Computed values

DFT-r2SCAN run on Sr2Ag3In in Cm finished: formation energy = -0.34 eV/atom
DFT-r2SCAN run on hexagonal NdPdSb in P63/mmc, No. 194 finished: interband ε2 (3 eV) = 13, interband ε2 (5 eV) = 8.8
DFT-r2SCAN run on trigonal SrRhRuO6 in P312, No. 149, 99Ru Mössbauer resonance finished: isomer shift against Ru metal (Ru) = 0.20 mm/s, quadrupole coupling (Ru) = 0.07 mm/s, field gradient Vzz (Ru) = 0.96 ×10²¹ V/m², field gradient's asymmetry (Ru) = 0.00
r²SCAN+rVV10 run on monoclinic K4(CO3)2·3H2O in C2/c, No. 15 finished: nearest neighbours (H–O) = 0.99 Å, nearest neighbours (C–O) = 1.28 Å, nearest neighbours (K–O) = 2.69 Å
r²SCAN+rVV10 run on orthorhombic Cs2HgCl in Cmcm, No. 63 finished: interband ε2 (3 eV) = 0.90, interband ε2 (5 eV) = 1.2
r²SCAN+rVV10 run on Rb4IBr3 in I4/mmm finished: formation energy = -1.90 eV/atom
DFT-r2SCAN run on tetragonal MgAu12In3 in P4/mmm, No. 123 finished: plasma frequency = 7.48 eV, rms Fermi velocity = 11.2 ×10⁵ m/s, resistivity times mean free path = 10.2 ×10⁻¹⁶ Ω m², lowest plasma frequency = 7.23 eV, highest plasma frequency = 7.59 eV, resistivity times mean free path along best axis = 9.91 ×10⁻¹⁶ Ω m²
r²SCAN+rVV10 run on monoclinic CoAuTe4 in P2/m, No. 10 finished: site moments (Co) = 0.21 μB
DFT-r2SCAN run on cubic ZrCrCo4 in F-43m, No. 216 finished: field gradient Vzz (Zr) = 0.00 ×10²¹ V/m², field gradient Vzz (Cr) = 0.00 ×10²¹ V/m², field gradient Vzz (Co) = -1.64 ×10²¹ V/m², field gradient's asymmetry (Co) = 0.00, quadrupole coupling size (Co) = 16.7 MHz, highest NQR line (Co) = 3.57 MHz
DFT-r2SCAN run on orthorhombic CaIn5 in Immm, No. 71 (remark: metallic, and in good metals electrons carry most of the heat) finished: bulk over shear modulus = 4.19, longitudinal sound speed = 2.96 km/s, transverse sound speed = 1.26 km/s, mean sound speed = 1.42 km/s, Debye temperature = 143 K, minimum lattice thermal conductivity = 0.35 W/(m K)
r²SCAN+rVV10 run on monoclinic C14H15FeNO2 in P21, No. 4, 57Fe Mössbauer resonance finished: isomer shift against α-iron (Fe) = 0.40 mm/s, quadrupole splitting (Fe) = 1.89 mm/s, field gradient Vzz (Fe) = 11.3 ×10²¹ V/m², field gradient's asymmetry (Fe) = 0.11
DFT-r2SCAN run on trigonal Hf3AuCN in P-3m1, No. 164 finished: volume = 14.8 Å³/atom
DFT-r2SCAN run on TlPdIO6 in P312 finished: distance to the next valence band = 0.54 eV
r²SCAN + SOC run on monoclinic CH6N2OS in P21/c, No. 14 finished: valence spin splitting = 0.00 meV, valence spin splitting coefficient α = 0.00 eV Å, conduction spin splitting = 0.00 meV, conduction spin splitting coefficient α = 0.00 eV Å
DFT-r2SCAN run on orthorhombic Ta2NbRuPt2 in Pmma, No. 51 finished: magnetic moment = 0.00 μB/atom
DFT-r2SCAN run on AgGeTaO5 in C2/c finished: elastic constant (C44) = 18.0 GPa, elastic constant (C55) = 90.4 GPa, elastic constant (C66) = 30.5 GPa, elastic constant (C15) = 27.4 GPa, elastic constant (C25) = 23.0 GPa, elastic constant (C35) = -28.3 GPa
DFT-r2SCAN run on tetragonal Sc6RuPd in I4/mmm, No. 139 finished: mean Bader basin volume (Sc) = 18.3 Å³, mean Bader basin volume (Ru) = 31.4 Å³, mean Bader basin volume (Pd) = 28.0 Å³
DFT-r2SCAN run on rhombohedral CsCa(NO2)3 in R3, No. 146 finished: electron density of states mass = 10 m_e, effective density of conduction states at 300 K = 8.3e+20 per cm³, distance to the next conduction band = 0.02 eV, hole mass = 8.0 m_e, hole density of states mass = 12 m_e, effective density of valence states at 300 K = 1.1e+21 per cm³
DFT-r2SCAN run on Ba2PtAu3In4 in P-4m2 finished: resistivity times mean free path along worst axis = 28.1 ×10⁻¹⁶ Ω m²
DFT-r2SCAN run on tetragonal Ca2Ag4InAl3 in P-4m2, No. 115 finished: shear modulus = 20.8 GPa, Young's modulus = 56.4 GPa, Poisson ratio = 0.36, density = 5.46 g/cm³, hydrostatic bulk modulus = 65.2 GPa, universal anisotropy index = 0.49
DFT-r2SCAN run on LuCu2 in Imma finished: bulk modulus = 101 GPa
DFT-HSE06 run on CaSn5Se6 in C2/m finished: calculated least direct gap = 0.39 eV, calculated band gap with spin-orbit coupling = 0.33 eV, calculated least direct gap with spin-orbit coupling = 0.33 eV
DFT-r2SCAN run on cubic Li23Sr6 in Fm-3m, No. 225 finished: reflectance (450 nm) = 82 %, reflectance (550 nm) = 83 %, reflectance (633 nm) = 89 %, reflectance (650 nm) = 90 %
DFT-r2SCAN run on orthorhombic GdAl in Pbcm, No. 57 (remark: metallic, and in good metals electrons carry most of the heat) finished: electronic thermal conductivity by Wiedemann Franz at 300 K (PBEsol) = 6.7 W/(m K), bulk over shear modulus = 1.49, longitudinal sound speed = 4.33 km/s, transverse sound speed = 2.58 km/s, mean sound speed = 2.85 km/s, Debye temperature = 294 K, minimum lattice thermal conductivity = 0.63 W/(m K)